Crystal & Space group & Functional & Calculated band gap E$_{g}$ [eV] \\
\hline
HfW7 & C2/m & r2SCAN & 0.00 \\